First-principles data

Crystal & Symmetry & Case & Method & Remark & Result \\
\hline
Heusler Fe₂GaV & - & biaxially strained by -2.25% in the (001) plane & LDA & - & atomic volume 10.7 Å^3/atom \\
ordered Ga₀.₅Al₀.₅BN₂ & Amm2 & - & LDA & - & effective mass of electrons 0.48 m_0 \\
NiW & P4/mmm & - & PBEsol & - & heat of formation 0.05 eV per atom \\
Al₃Hf₂MnTi & P6mm & - & WC & - & net magnetization 0.25 μ_B/atom \\
GePd₂ & I4/mmm & - & PET-OMat-S (machine-learned potential) & - & atomic volume 16.9 Å^3/atom \\
Co₃GaIn₂Sc₆ & Cmmm & - & LDA & doubtful: it includes the strain energy of another functional's geometry & heat of formation -0.48 eV per atom \\
GeK₂MgTe₄ & I-42m & - & HSE06 & - & lowest zone-centre optic mode frequency (negative when imaginary) 55.31 1/cm \\
EuGe₂Ir₂ & Fmmm & - & HSE06 & - & net magnetization 1.40 μ_B/atom \\